Simulation summary

- SnRhNb half-Heusler: the RPA on a second structure type (on r2SCAN's orbitals) relative energy ΔE of the PbFCl structure type (RPA) 193 meV/atom, unsigned energy difference vs. the PbFCl-type structure (RPA) 193 meV/atom